Simulation summary

Y2Cr2O7 (yttrium chromium oxide) (I4_1/a) by HSE06 hybrid DFT -> maximum magnetic moment on an individual atom 1.72 μB, magnetisation μ0M 0.38 T, min(E_non-FM) − EFM 15 meV per magnetic atom
MgVO2 (magnesium vanadium oxide) (R-3m) by DFT (PBE) -> maximum magnetic moment on an individual atom 2.23 μB, magnetisation μ0M 0.87 T
BaNd2CuO5 (P4/mbm) by r2SCAN meta-GGA (remark: 4f moments left out; the magnetic order is undecided) -> maximum magnetic moment on an individual atom 0.61 μB, magnetisation μ0M 0.09 T, min(E_non-FM) − EFM 0.0 meV per magnetic atom
U-Pt-Sn compound UPt2Sn (P6_3/mmc) by DFT (PBE) -> maximum magnetic moment on an individual atom 1.90 μB, magnetisation μ0M 0.00 T, abs((N_↑ − N_↓)/(N_↑ + N_↓)) at EF 0.0 %, min(E_non-FM) − EFM -49 meV per magnetic atom
Na3Mn2Cl5F2 (C2/m) by r²SCAN+U -> maximum magnetic moment on an individual atom 4.19 μB, magnetisation μ0M 0.00 T, min(E_non-FM) − EFM -21.9 meV per magnetic atom
Co2RhS4 (Imma) by r2SCAN meta-GGA -> maximum magnetic moment on an individual atom 2.07 μB, magnetisation μ0M 0.00 T, min(E_non-FM) − EFM -107 meV per magnetic atom
Mn3GeTe2 (R-3m) by r2SCAN meta-GGA -> maximum magnetic moment on an individual atom 4.33 μB, magnetisation μ0M 0.28 T, abs((N_↑ − N_↓)/(N_↑ + N_↓)) at EF 44 %, min(E_non-FM) − EFM -11 meV per magnetic atom
Mn2Ge (manganese germanide) (I4/mmm) by r2SCAN meta-GGA -> maximum magnetic moment on an individual atom 3.78 μB, magnetisation μ0M 0.72 T, abs((N_↑ − N_↓)/(N_↑ + N_↓)) at EF 5 %, min(E_non-FM) − EFM -43.3 meV per magnetic atom
MnFeF5 (C2/c) by r²SCAN+U -> maximum magnetic moment on an individual atom 4.14 μB, magnetisation μ0M 0.00 T, min(E_non-FM) − EFM -86 meV per magnetic atom
Mn3O2F4 (P4_2/mnm) by r²SCAN+U -> maximum magnetic moment on an individual atom 4.25 μB, magnetisation μ0M 0.00 T, min(E_non-FM) − EFM -16 meV per magnetic atom
Eu2UP3 (europium uranium phosphide) (Immm) by r2SCAN meta-GGA (remark: the magnetic order is undecided) -> maximum magnetic moment on an individual atom 6.58 μB, magnetisation μ0M 1.17 T, abs((N_↑ − N_↓)/(N_↑ + N_↓)) at EF 100 %, min(E_non-FM) − EFM 2 meV per magnetic atom
Cs2MgMnF6 (R3m) by r²SCAN+U -> maximum magnetic moment on an individual atom 4.30 μB, magnetisation μ0M 0.00 T, min(E_non-FM) − EFM -13 meV per magnetic atom
ThFe2Si2 (thorium iron silicide) (I4/mmm) by r2SCAN meta-GGA -> maximum magnetic moment on an individual atom 2.31 μB, magnetisation μ0M 0.00 T, abs((N_↑ − N_↓)/(N_↑ + N_↓)) at EF 0.0 %, min(E_non-FM) − EFM -43 meV per magnetic atom
Rb2Tl5Mn2F11 (rubidium thallium manganese fluoride) (Amm2) by r2SCAN meta-GGA -> maximum magnetic moment on an individual atom 4.16 μB, magnetisation μ0M 0.00 T, min(E_non-FM) − EFM -30 meV per magnetic atom
K2MnCl6 (Fm-3m) by r²SCAN+U -> maximum magnetic moment on an individual atom 3.16 μB, magnetisation μ0M 0.00 T, min(E_non-FM) − EFM -4 meV per magnetic atom
Li2RuO3 (lithium ruthenium oxide) (C2/c) by r2SCAN meta-GGA -> maximum magnetic moment on an individual atom 1.15 μB, magnetisation μ0M 0.44 T, abs((N_↑ − N_↓)/(N_↑ + N_↓)) at EF 100 %, min(E_non-FM) − EFM 6 meV per magnetic atom
Na2FeO3 (sodium iron oxide) (Cc) by r²SCAN+U -> maximum magnetic moment on an individual atom 3.12 μB, magnetisation μ0M 0.00 T, min(E_non-FM) − EFM -8 meV per magnetic atom
NaMn2P2 (sodium manganese phosphide) (P-3m1) by r2SCAN meta-GGA -> maximum magnetic moment on an individual atom 3.57 μB, magnetisation μ0M 0.00 T, abs((N_↑ − N_↓)/(N_↑ + N_↓)) at EF 0.0 %, min(E_non-FM) − EFM -263 meV per magnetic atom
La2Co2GaSi (lanthanum cobalt gallium silicide) (P4mm) by r2SCAN meta-GGA -> maximum magnetic moment on an individual atom 1.20 μB, magnetisation μ0M 0.00 T, abs((N_↑ − N_↓)/(N_↑ + N_↓)) at EF 0.0 %, min(E_non-FM) − EFM -61 meV per magnetic atom
MnAlSi (P4/nmm) by DFT (PBE) -> maximum magnetic moment on an individual atom 1.62 μB, magnetisation μ0M 0.46 T, abs((N_↑ − N_↓)/(N_↑ + N_↓)) at EF 60 %, min(E_non-FM) − EFM 4 meV per magnetic atom
Ti4FeSi3 (titanium iron silicide) (I4/mcm) by r2SCAN meta-GGA -> maximum magnetic moment on an individual atom 2.44 μB, magnetisation μ0M 0.00 T, abs((N_↑ − N_↓)/(N_↑ + N_↓)) at EF 0.0 %, min(E_non-FM) − EFM -24 meV per magnetic atom
Mn3Cl8 (manganese chloride) (R-3m) by r²SCAN+rVV10 -> maximum magnetic moment on an individual atom 3.94 μB, magnetisation μ0M 0.59 T, abs((N_↑ − N_↓)/(N_↑ + N_↓)) at EF 100 %, min(E_non-FM) − EFM 13.3 meV per magnetic atom
CdCrO3 (cadmium chromium oxide) (Pnma) by r²SCAN+U -> maximum magnetic moment on an individual atom 1.71 μB, magnetisation μ0M 0.00 T, min(E_non-FM) − EFM -11.4 meV per magnetic atom
Na3Fe5Mo2O10 (sodium iron molybdenum oxide) (P-1) by r²SCAN+U -> maximum magnetic moment on an individual atom 3.97 μB, magnetisation μ0M 0.00 T, min(E_non-FM) − EFM -27 meV per magnetic atom